{"formula": "Ag2SnSe3", "sg": "Imm2, No. 44", "xc": "r²SCAN+rVV10", "n(Ag 4d) per atom summed over filled states": 9.8, "normalized first moment of the occupied Ag 4d projected density of states about EF [eV]": -3.72, "n(Sn 5s) per atom summed over filled states": 1.3, "normalized first moment of the occupied Sn 5s projected density of states about EF [eV]": -8.62, "n(Sn 5p) per atom summed over filled states": 2.0, "n(Se 4p) per atom summed over filled states": 4.7}
{"formula": "ScWRh6", "sg": "P4/mmm, No. 123", "xc": "DFT-r2SCAN", "n(Sc 3d) per atom summed over filled states": 1.8, "normalized first moment of the occupied Sc 3d projected density of states about EF [eV]": -2.52, "n(W 5d) per atom summed over filled states": 4.7, "normalized first moment of the occupied W 5d projected density of states about EF [eV]": -3.40, "n(Rh 4d) per atom summed over filled states": 8.2, "normalized first moment of the occupied Rh 4d projected density of states about EF [eV]": -2.87}